Calculated properties

We ran HSE06 on r2SCAN geometries on an O atom (bonded to 2 In, 1 Ga and 1 Zn; to 2 In and 1 Ga without the defect; 3.14 Å from the defect) at an O vacancy (charge +2; the missing O was bonded to 1 Ga and 2 Zn; nearest metals Ga at 2.0 Å, Ga at 3.0 Å, Zn at 3.0 Å, Zn at 3.0 Å and Ga at 3.1 Å) in InGaZnO₄ (amorphous, quench rate = 270 K/ps) (remark: such values missed their lab check; a learned potential made the glass; includes a lasting rearrangement of the glass) and found that its quadrupole coupling C_Q of ¹⁷O is -3.13 MHz.